Computed values

Formula & Space group & experiment & Theory & Bulk modulus B [GPa] \\
\hline
tin monosulfide (SnS) & P$\bar{6}$m2, No. 187 & SnS (gamma): bulk modulus = 86 GPa & DFT-PBEsol & 53 \\
Ru9Ni & P-6m2 & - & PET-OMat-S (machine-learned potential) & 281 \\